Computed values

| compound | symmetry | system | observed | theory | remark | result |
|---|---|---|---|---|---|---|
| Sn2Pt2SSe7 | P3m1, trigonal | neutral Se interstitial, 36-atom cell | - | PBE+D3(BJ) | - | largest shift of a host atom 0.340 Å |
| MoSeTe | P21/m, monoclinic | atomically thin sheet, 1 layer | - | PBE+D3(BJ) | - | mean distance to the nearest neighbour 2.605 Å; height between the outermost atoms 3.736 Å; lattice constant a 3.228 Å; lattice constant b 6.287 Å |
| TiTaS2(100) surface | Imm2, orthorhombic | 6.6 Å film | - | PBEsol | - | density of states within about 0.2 eV of the Fermi level 1.032 states/eV per atom |
| WMoS2O2 | Cmmm, orthorhombic | - | - | revTPSS | - | density of states within about 0.4 eV of the Fermi level 0.544 states/eV per atom |
| ordered Ge0.25Si0.75(001) surface | Cmcm, orthorhombic | 5.9 Å film, hydrogen-capped | - | PBEsol | - | electron affinity 3.37 eV |
| Rb2Cu2Ti2PN3 | Fmm2, orthorhombic | - | - | PBEsol | doubtful: the cell and its end members may not have kept one structure | energy of mixing from RbCuTiN2 and RbCuTiP2 in the P-4m2 structure -12.82 meV/atom |
| BiSbTe3 | R3m, rhombohedral | atomically thin sheet, 3 layers | - | HSE06@PBE | doubtful | electron affinity 4.18 eV |
| C15 HfW2 | Fd-3m, cubic | neutral W vacancy, 24-atom cell | - | PBEsol | - | density of states within about 0.4 eV of the Fermi level 0.688 states/eV per atom |
| HfSTe | P3m1, trigonal | atomically thin sheet, 1 layer | - | LDA+SOC | - | density of states within about 0.2 eV of the Fermi level 0.241 states/eV per atom |
| AlN | - | neutral N vacancy in a sheet, 32-atom cell | - | r2SCAN | - | computed widest gap near the Fermi level 3.005 eV; computed gap between filled and empty levels 0.339 eV |
| Cu2TlSe2 | I4/mmm, tetragonal | - | - | PBEsol | - | volume 20.2 Å³/atom |
| BiSb3STe5 | Cm, monoclinic | - | - | LDA | doubtful: it includes the strain energy of another functional's geometry | formation energy -0.11 eV/atom |
| BaSr | Pm-3m | - | - | PBE | - | bulk modulus 10 GPa |
| hexagonal Na3Sb(0001) surface | P63/mmc, hexagonal | 19.1 Å film | Na3Sb (P63/mmc): ionisation energy 3.1 eV (film, photoelectric threshold energy, photoemission threshold) | LDA | - | ionization potential 3.01 eV |
| ordered SnS1.5Se0.5 | Pm, monoclinic | - | - | PET-OMat-S+D3(BJ) (machine-learned potential) | - | volume 23.6 Å³/atom |
| Sn2Si7C | P1, triclinic | neutral Si vacancy (site 1 of 7), 30-atom cell | - | r2SCAN | - | computed gap between filled and empty levels 0.000 eV |